formula & case & functional & remark & Zn 1s XPS binding energy shift (initial-state approximation) referenced to the mean of all Zn sites in the defect-free film [eV] & initial-state ΔBE(Zn 1s) vs. the same atom without the defect [eV] \\
\hline
a-InGaZnO$_{4}$ cooled at a rate of 270 × 10¹² K/s & Zn atom (bonded to 4 O; 3.61 Å from the defect) at interstitial H (charge -1; as H on metal; nearest metals Zn at 1.7 Å, In at 1.9 Å, Ga at 2.9 Å, In at 3.1 Å and Ga at 3.5 Å) & DFT (r2SCAN) & not checked against measurements; a learned potential made the glass; usually not the lowest form at this charge; includes a lasting rearrangement of the glass; without the cell's charged background, about 0.2 eV higher per unit of positive charge; with the core hole its sign may differ & 0.69 & 0.05 \\